Simulation summary

bare Mo(110), C atom (in C4H12N2Sn; bonded to 3 H and N; one of 4 alike) of reacted Sn(NMe2)4 (split into C4H12N2Sn (on Mo) and 2 × C2H6N (on Mo)), coverage 0.89 per nm²
functional: r2SCAN+rVV10
remark: other products may be lower
shortest bond length C-H: 1.09 Å
longest bond length C-H: 1.11 Å
bond length C-N: 1.44 Å
height above the adsorbate-free surface's top heavy atom: 5.3 Å

α-cristobalite SiO2(101) with 4.9 single silanols per nm², C atom (in C4H15HfN2O3Si; bonded to 3 H and N; C-N 1.47 Å; one of 3 alike) of the adsorbed product of the step Hf-O-H* + SiH(NMe2)3 → Hf-O-SiH(NMe2)2* + HNMe2 (earlier: HfCl4 binds at O-H and loses Cl as HCl, then H2O replaces the grafted group's Cl with OH, releasing HCl (three times)), coverage 0.61 per nm²
functional: r2SCAN+rVV10
remark: the product may have lower forms
shortest bond length C-H: 1.09 Å
longest bond length C-H: 1.10 Å
height above the adsorbate-free surface's top heavy atom: 4.4 Å

bare C54-TiSi2(001), C atom (bonded to 2 H, N and C; one of 4 alike) of intact adsorbed SiH2(NEt2)2, coverage 0.64 per nm²
functional: r2SCAN+rVV10
remark: the thin slab distorts; the surface is metastable, as it has a lower form; partly dissociated, with a bond stretched by over 18%
shortest bond length C-H: 1.09 Å
longest bond length C-H: 1.10 Å
bond length C-N: 1.49 Å
bond length C-C: 1.52 Å
height above the adsorbate-free surface's top heavy atom: 3.1 Å

bare α-Al2O3(0001), C atom (bonded to 3 H and C; C-C 1.48 Å) of intact adsorbed acetylacetone (enol), coverage 0.73 per nm²
functional: r2SCAN+rVV10
remark: at best metastable, as a reacted form is lower
shortest bond length C-H: 1.09 Å
longest bond length C-H: 1.10 Å
height above the adsorbate-free surface's top heavy atom: 2.8 Å